We ran r2SCAN on the (103) surface of HfCo₂Si₂ (space group I4/mmm) (no spin) and found that its work function is 4.55 eV.
We ran r2SCAN on the (101) surface of MnCo₂B (space group Pnma) and found that its work function is 3.97 eV.